Simulation summary

Task: estimate the transition-state theory on ωB97M-V//r2SCAN+rVV10 result for the reaction O-H* + Ru(EtCp)2 → O-Ru(EtCp)* + EtCpH (Ru(EtCp)2 = bis(ethylcyclopentadienyl)ruthenium) at a full inhibitor layer of methanesulfonic acid (bound by MeSO3H + OH* → CH3SO3* + H2O; 0.7 per nm²) on methylated a-SiO₂ (SiOCH model) with 2.8 Si-CH₃ and 1.4 OH per nm² (1.45 nm² cell, gas at 10 Pa) (remark: not checked against measurements; one patch of a glass that a learned potential made; the slab may have a lower form; with estimated vibrations).
Answer: log10 of the site-normalized net reaction rate in s⁻¹ at 150 °C, with competing channels neglected -24.7, log10 of the site-normalized net reaction rate in s⁻¹ at 250 °C, with competing channels neglected -20.2 and log10 of the site-normalized net reaction rate in s⁻¹ at 350 °C, with competing channels neglected -17.1